Simulation summary

| Compound | Case | Method | Remark | Result |
|---|---|---|---|---|
| F interstitial defect in a low-density amorphous InGaZnO4 network (5.53 g cm⁻³) | charge -1, as a fluoride ion, with F bonded to Ga at 2.03 Å, Zn at 2.27 Å, In at 2.58 Å | DFT (r2SCAN) | a learned potential made the glass | ω_max of the defect (harmonic, host fixed) 309 cm⁻¹; atoms-in-molecules (AIM) charge on that fluorine atom -0.81 e |
| a-Ga-Zn-O (Ga:Zn = 2:1) containing an O_i defect | charge -2, as an oxide ion, with O bonded to Ga at 1.92 Å, Zn at 1.97 Å, Zn at 2.03 Å, Zn at 2.06 Å | DFT (r2SCAN) | a learned potential made the glass | ω_max of the defect (harmonic, host fixed) 558 cm⁻¹; atoms-in-molecules (AIM) charge on that oxygen atom -1.31 e |